Simulation summary

Li4OI2 [I4/mmm] / DFT (r2SCAN) / E_form -1.61 eV atom⁻¹
Pd3Ba5H2 [C2/m] / DFT (r2SCAN) / E_form -0.49 eV atom⁻¹
Bi2PdCe [P4/nmm] / DFT (r2SCAN) / E_form -0.75 eV atom⁻¹
Sn2LaO3I [Pmma] / r2SCAN+rVV10 / calculated band gap 1.83 eV